Computed values

rock-salt SnSe | r2SCAN+rVV10 (remark: doubtful) | energy per atom referenced to the Pnma structure 27.94 meV atom⁻¹